Compound & System & Functional & Remark & Result \\
\hline
methylated a-SiO2 slab modeling SiOCH, bearing 2.8 Si-CH3 groups and 1.4 OH groups per nm² & reaction O-H* + Hf(MeCp)2Me(OMe) → O-Hf(MeCp)2(OMe)* + CH4 (Hf(MeCp)2Me(OMe) = methoxo(methyl)bis(methylcyclopentadienyl)hafnium), A = 1.45 nm² per cell & r²SCAN+rVV10 & one patch of a glass that a learned potential made; the slab may have a lower form & transition-state Bader charge of the reacting H atom 0.53 e; transition-state Bader charge of the reacting Hf atom 2.34 e; transition-state Bader charge of the reacting C atom -0.49 e \\
β-Si3N4(0001) with 6.0 NH2 and 6.0 NH per nm² & reaction N-H* + N-Hf(NEtMe)3* → (N)2Hf(NEtMe)2* + HNEtMe (later ligand exchange; following N-H* + Hf(NEtMe)4 → N-Hf(NEtMe)3* + HNEtMe; the grafted Hf is bonded to one NH and one NH2 of the surface), 1.50 nm² cell & r²SCAN+rVV10 & - & transition-state Bader charge of the reacting H atom 0.48 e; transition-state Bader charge of the reacting Hf atom 2.49 e \\
hydroxylated monoclinic HfO2(-111), with 2.3 terminal OH and 2.3 bridging OH per nm² & reaction O-H* + WF6 → O-WF5* + HF (first ligand exchange), 1.31 nm² cell & r²SCAN+rVV10 & other bonds change too; the saddle covers only part of the step & transition-state Bader charge of the reacting H atom 0.68 e; transition-state Bader charge of the reacting W atom 3.36 e; transition-state Bader charge of the reacting F atom -0.77 e \\
a-TiO2 (4.1 OH/nm²) & reaction [C5H5N]H* + HfCl4 → [C5H5N]HfCl3* + HCl at a full inhibitor layer of pyridine (bound by pyridine + H* → C5H6N*; 1.4 per nm²), A = 1.46 nm² per cell & r²SCAN+rVV10 & an unconfirmed saddle; one patch of a glass that a learned potential made; the reference layer relaxed to a lower form & transition-state Bader charge of the reacting H atom 0.42 e; transition-state Bader charge of the reacting N atom -1.37 e; transition-state Bader charge of the reacting Hf atom 2.51 e; transition-state Bader charge of the reacting Cl atom -0.47 e \\